crystal & symmetry & system & functional & remark & result \\
\hline
the reaction W(CH3)6* + H* → W(CH3)5* + CH4* on W(110) & - & - & RPBE//rev-vdW-DF2 & the path may rise further; a lower path, on which other bonds change too, may exist; only an estimate, as no saddle converged; further bonds break past the saddle & E_a relative to separately adsorbed reactants 0.39 eV \\
solution-phase reaction HBr + Se(GeH3)(GeH2OH) → SeH(GeH3) + GeH2Br(OH) (solvent: water) & - & non-ionized species at 1 mol·L⁻¹ in pure water, solvent not modeled explicitly & r2SCAN-D4/SMD//B3LYP-D4 & checked against only a few measurements & ΔG at 25 °C -29.7 kJ/mol \\
cubic Y2O3 & Ia-3, cubic & substitutional Fe impurity at the Y site (Fe_{Y}), charge -2, spin 3/2, on the Y site with 6 O at a mean 2.28 Å, about C1 symmetry, nucleus: Y with 6 O at 2.23 to 2.35 Å, 3.27 Å from the atom with the most spin & HSE06 hybrid DFT & hardly checked against measurements for such a metal; the isotropic part lacks core polarization & isotropic hyperfine constant a of yttrium-89 5.70 MHz; anisotropic ⁸⁹Y hyperfine parameter b (A∥ = a + 2b) 0.28 MHz \\
RuO2 & P42/mnm & interstitial S, under 1 bar each of H2S and H2, if no compound forms & PBEsol on rescaled r2SCAN geometries & not checked against measurements; run without spin, though r2SCAN would give the crystal moments & log10 of the sulfur solubility (atoms per host atom) at 100 °C -56.9; log10 of the sulfur solubility (atoms per host atom) at 400 °C -33.0; log10 of the sulfur solubility (atoms per host atom) at 800 °C -21.8 \\
reaction Mo(CH3C(CH2)(CH3)N)((CH3)3CN)(N(CH3)2)2* → Mo((CH3)3CN)(N(CH3)2)2* + CH3C(CH2)(CH3)N* on Mo/Si-terminated tetragonal MoSi2(110) & - & - & rev-vdW-DF2 & this method puts whole depositions too far uphill & reaction energy with each species adsorbed separately -1.33 eV \\
reaction H2* → 2 H* on Si-terminated PtSi(011) (axes b < a < c) precovered with 11.4 F per nm² & - & lateral cell area: 1.58 nm² & rev-vdW-DF2 & this method missed its lab check on clean surfaces' barriers; the surface itself rearranges; the layer rearranges into a lower form than its reference; an adsorbed state may be short-lived; the layer has a lower arrangement that the search missed; counts from the reactant's rearranged layer; the search may have missed a lower arrangement of the layer; may include a further rebuilding of the surface; the layer is metastable & energy barrier for the surface reaction from the adsorbed initial state 1.40 eV \\
one Si atom on free-standing pristine graphene & - & - & RPBE-D3(0) on r2SCAN+rVV10 geometries & r2SCAN+rVV10 missed the one such barrier measured; bonds of the sheet break open; partly strain, at r2SCAN+rVV10's lattice constant & TS energy for crossing the sheet (free-atom reference) 5.60 eV \\
amorphous ternary oxide containing gallium and zinc in a mole ratio of 5 to 1 & - & Zn atom (bonded to 5 O; 3.67 Å from the defect) at interstitial H (charge +1; as a hydroxyl; nearest metals Ga at 2.4 Å, Ga at 2.5 Å, Ga at 2.7 Å, Ga at 3.1 Å and Ga at 3.4 Å) & HSE06 on r2SCAN geometries & such values missed their lab check; a learned potential made the glass; includes a lasting rearrangement of the glass & electric quadrupole interaction constant C_Q(⁶⁷Zn) 34.8 MHz \\
polar orthorhombic (Pca21) HfO2 with Al on 12.5% of the cation sites and compensating vacancies on 3.12% of the O sites & - & (111) film at -2% biaxial strain, one quasi-random Hf28Al4O62 cell, uniform polarization reversal with oxygen crossing the cation planes, through Pbcm & DFT (PBEsol) & the same calculation in r2SCAN+rVV10 missed its lab check; a more distorted form of the stress-free polar phase is lower; real films switch at far lower fields & intrinsic coercive field from the maximum slope of the switching path, forward 16.3 MV/cm; intrinsic switching field from the maximum slope of the energy path, backward 17.0 MV/cm \\
RhCl* on Al/Rh-terminated RhAl(110) precovered with 5.9 Al(CH3)/nm² & - & lateral cell area: 1.01 nm² & rev-vdW-DF2 & - & adsorbate net charge from Bader charge analysis -2.02 e; work function change upon adsorption, ΔΦ 0.82 eV; wavenumber of the stiffest harmonic adsorbate mode 326 cm^-1 \\
Al & Fm-3m & randomly placed Br atoms on Al sites, 5.8 per 100 lattice sites & r2SCAN on PBEsol geometries & the lattice partly rebuilt itself on relaxing; a cell changed shape, which a film might not allow & electronic density of states at the Fermi energy, N(E_F) 0.39 states/(eV atom) \\
gas-phase ion-pair formation e⁻ + FeCp(SiH3)(CO) → Fe(SiH3)(CO)⁺ (rearranged) + Cp⁻ + e⁻ & - & - & ωB97M-V//ωB97X-D3(BJ) & not checked against measurements; a ground state's spin is unsure; spin-contaminated & 0 K thermochemical limit for the reaction 8.92 eV \\
amorphous ternary oxide containing indium and zinc in a mole ratio of 1 to 5 & - & Zn atom (bonded to 3 O; to 4 O without the defect; 2.58 Å from the defect) at an O vacancy with one H 3.5 Å away (charge -1; as H on metal; the missing O was bonded to 1 In and 3 Zn; the metals nearest to the vacant site are In at 1.6 Å, Zn at 1.9 Å, Zn at 2.6 Å, Zn at 2.6 Å and Zn at 3.0 Å) & r2SCAN meta-GGA & not checked against measurements; a learned potential made the glass; metals trap two of the electrons, and in HSE06 such forms are almost never as stable as charge +1; includes a lasting rearrangement of the glass; without the cell's charged background, about 0.2 eV higher per unit of positive charge; with the core hole its sign may differ & initial-state zinc 1s core-electron binding energy minus its mean value in the film without defects 0.79 eV; initial-state chemical shift of the Zn 1s XPS binding energy from the same atom's defect-free value 0.88 eV \\
6-layer WS2 in AbA BcB CaC BcB CaC AbA stacking & - & site order: bottom to top, uppercase = anion & r2SCAN+rVV10 & not checked against measurements & site-averaged electrostatic potential difference φ_5 − φ_4 (layers indexed bottom to top) -55.2 mV; Δn_e transferred upwards from layer 4 to layer 5 1.72 ×10¹² cm⁻²; site-averaged electrostatic potential difference φ_6 − φ_5 (layers indexed bottom to top) -60.6 mV; Δn_e transferred upwards from layer 5 to layer 6 1.70 ×10¹² cm⁻² \\
m-HfO2(001) (hydroxylated, 7.6 bridging OH per nm²) & - & ordered monolayer of the silanetriol C10H7F17O3Si (O-H* + R-Si(OH)3 → O-Si(OH)2R* + H2O, R = 1H,1H,2H,2H-perfluorodecyl), coverage 3.79 molecules nm⁻², 1 per surface cell & r2SCAN+rVV10 on rev-vdW-DF2 geometries & not checked against measurements; the silanes aren't cross-linked & grafting energy per molecule from the vapour onto the ungrafted surface (favourable when negative) -2.10 eV \\
the gas-phase dissociation FeCp(CO) → FeCp + CO & - & - & CCSD(T)//ωB97X-D3(BJ) & not checked against measurements; some of this molecule's thresholds have a large triples correction; a ground state's spin is unsure & bond dissociation energy at 0 K 1.77 eV \\
Si2CN4 & Aea2, orthorhombic & substitutional Sr impurity at the Si site (Sr_{Si}) & DD-RSH-CAM & - & nearest-neighbor Sr-N distance (charge state -1) 2.37 Å; strontium displacement from the lattice site in the -1 charge state 1.25 Å; nearest-neighbor Sr-N distance (charge state -2) 2.37 Å; strontium displacement from the lattice site in the -2 charge state 1.05 Å \\
Ga2O3 (amorphous) & - & O atom (bonded to 3 Ga; 2.86 Å from the defect) at interstitial H (charge -1; as H on metal; nearest metals Ga at 1.6 Å, Ga at 2.0 Å, Ga at 3.1 Å, Ga at 3.6 Å and Ga at 3.6 Å) & LAK on r2SCAN geometries & such values missed their lab check; a learned potential made the glass; usually not the lowest form at this charge & ¹⁷O quadrupolar coupling constant C_Q 5.07 MHz \\
layered hexagonal phase of GaN containing lithium at 16.7% and tantalum at 16.7% of the cation sites, constrained to stay flat & - & zero stress, one Ga32Li8Ta8N48 special quasirandom structure (SQS) & r2SCAN+rVV10 & - & ECN(Ga) 3.7; mean bond length around Ga 1.959 Å; ECN(Li) 4.1; mean bond length around Li 2.087 Å; ECN(Ta) 4.2; mean bond length around Ta 1.979 Å \\
single Au adatom at a close-packed step of Ni(100) & - & - & r2SCAN+rVV10 & this method missed its lab check on barriers & activation energy for adatom hopping on the upper terrace 0.592 eV; activation energy for adatom hopping along the foot of the step 0.287 eV; descent saddle-point energy for the hop mechanism, relative to the upper-edge adsorption site 0.956 eV; Ehrlich–Schwoebel barrier for hopping (step-descent saddle energy minus terrace saddle energy) 0.368 eV; activation energy for step descent via the exchange mechanism, starting at the upper edge 1.052 eV; E_ES (exchange), descent saddle relative to terrace saddle 0.464 eV \\
amorphous ternary oxide containing indium and zinc in a mole ratio of 2 to 1 & - & In atom (bonded to 6 O at 2.09 to 2.33 Å), defect-free, melt-quenched sample 3 & r2SCAN with semicore states & such values missed their lab check, which had only other elements; a learned potential made the glass & ¹¹⁵In quadrupolar coupling constant C_Q 199 MHz \\
Q³ α-cristobalite SiO2(101) surface (4.9 SiOH nm⁻²) & - & loss peak (mostly the C-H stretch of CH bonded to two C and Ru) in the infrared difference spectrum (after less before, reacting groups only, field normal to the surface, 20 cm-1 line width) of the step O-Ru(EtCp)* + N2H4 → O-Ru(NHNH2)* + EtCpH (earlier: Ru(EtCp)(dmpd) binds at O-H and loses dmpd as Hdmpd; dmpd = 2,4-dimethylpentadienyl), A_cell = 1.6 nm² & r2SCAN+rVV10 & such values missed their lab check in r2SCAN+rVV10; the product may have lower forms & harmonic wavenumber 3213 cm^-1 \\
interstitial H in amorphous In-Sn-Zn oxide (In:Sn:Zn = 4:1:1) & - & mean over samples & r2SCAN + transition-state theory & a learned potential made the glass; the activation energy is too high, to judge by measurements on In-Ga-Zn oxides & log10 D (cm²/s) at 100 °C, q = +1 -16.9; log10 D (cm²/s) at 200 °C, q = +1 -13.6; log10 D (cm²/s) at 300 °C, q = +1 -11.5; log10 D (cm²/s) at 400 °C, q = +1 -10.0 \\
a free-standing (101) film of 8 cation layers cut from polar orthorhombic (Pca21) Hf0.5Zr0.5O2 & - & polar axis c, Hf and Zr in alternate planes, with 1 × (O added as a peroxide) on each face per 37 Å² cell & HSE06 on r2SCAN+rVV10 geometries & not checked against measurements; includes the effect of the field from its faces' net charge; the bare film is only metastable; it may have no barrier to the lower form; only metastable & ΔE per O added as peroxide (from bare film + O2, ΔE < 0 favourable) -0.185 eV \\
the gas-phase ligand exchange SiH3I + AlH3 → SiH4 + AlH2I & - & - & r2SCAN-D4//ωB97X-D3(BJ) & not checked against measurements & enthalpic barrier at 298 K from infinitely separated reactants along the singlet reaction path -7.9 kJ/mol \\
Ru(0001) slab with an ordered (2×2) overlayer of O adatoms in threefold hcp positions (¼ monolayer) & - & surface Ru atom (bonded to O and 9 Ru, and to N of the adsorbate; 0.9 Å below the adsorbate-free surface's top heavy atom; one of 2 alike) beside intact adsorbed Hf(NEtMe)4, adsorbate coverage of 0.57 per nm² & r2SCAN ΔSCF on r2SCAN+rVV10 geometries & its lab check passed, but had no case like this & Ru 3d5/2 BE (vs. E_F, one-point calibration to experiment) 280.13 eV; ruthenium 3d5/2 core-electron binding energy shift (ΔCEBE) from the same level in the substrate 0.14 eV; initial-state contribution to the substrate-referenced ruthenium 3d5/2 binding-energy shift 0.14 eV; final-state term of ΔE_B(Ru 3d5/2) relative to the substrate peak 0.00 eV \\
amorphous ternary oxide containing gallium and zinc in a mole ratio of 1 to 1 & - & O vacancy with one H 2.5 Å away (charge 0; as H on metal; the missing O was bonded to 1 Ga and 2 Zn; the metals nearest to the vacant site are Ga at 1.6 Å, Zn at 1.7 Å, Zn at 2.3 Å, Ga at 3.2 Å and Ga at 3.4 Å) & LAK on r2SCAN geometries & not checked against measurements; a learned potential made the glass; this form is never the stable one in HSE06 & overall ESR hyperfine broadening from In, Ga and H nuclei (standard deviation σ) 27.9 mT; RMS field spread σ_B of the whole In, Ga and H EPR hyperfine pattern about its center of gravity (largest single-nucleus contribution excluded) 2.8 mT; spin PR (fraction of the ~160-atom supercell) 0.043 \\
baddeleyite (ZrO2) & - & substitutional Rh impurity at the Zr site (Rh_{Zr}), charge +2, spin 3/2, about C1 symmetry, nucleus: O with 3 Zr at 2.18 to 2.25 Å and 1 O at 2.49 Å, 2.87 Å from the atom with the most spin & r2SCAN on HSE06 geometries & a lower, rearranged state exists & oxygen-17 quadrupole coupling constant (QCC) -10.9 MHz; integrated spin magnetization in the atom's Voronoi volume 0.693 electrons \\
BaTiO3 (110) surface & P4mm, tetragonal & tetragonal perovskite structure, 16.8 Å slab, relaxed in the 1×1 cell, a cut that shares one atomic plane's atoms between the two sides, with O outermost on both sides, for the Ti atom 1.26 Å below the outermost atom & r2SCAN meta-GGA & in r2SCAN the structure is unstable, or nearly so, even before it's strained; may depend on the slab's thickness & vertical shift from the bulk lattice site (positive towards the vacuum) -0.11 Å; in-plane displacement from the bulk position 0.15 Å; Bader charge 2.17 e; shortest Ti-O interatomic distance 1.746 Å \\
MoP & P-6m2 & Y migration by the vacancy mechanism, on Mo's site, paired with a vacancy of Mo & PBEsol on r2SCAN geometries & not checked against measurements; a structure wasn't relaxed in its final electronic state; activation energies built on it missed their lab check & migration barrier within the (001) plane 4.13 eV; upper bound on the barrier to 3D long-range migration, E_m 5.70 eV; peak energy of the highest impurity–vacancy exchange step, measured from the most strongly bound impurity–vacancy pair 2.06 eV \\
a shorted capacitor of wurtzite AlN (0001) between Al(111) electrodes & - & 8 cation planes thick, fcc Al strained to fit the film, abrupt single-domain model, polarized from bottom to top, with one N vacancy in the layer of cation plane 3 from the bottom, one per 58 Å², neutral cell & RPBE on r2SCAN+rVV10 geometries & not checked against measurements; an electrode reconstructed & defect formation energy of the vacancy (chemical potential from N2 at 0 K, no correction applied) 4.60 eV \\
HfSiO4 & I41/amd & F on O's site, net spin 1 μB at charge 0 and 0 μB at charge -1 & DD-r2SCAN & one charge is never the lowest (negative U) & E(0/-1) - E_VBM 5.70 eV; E_CBM - E(0/-1) 2.89 eV \\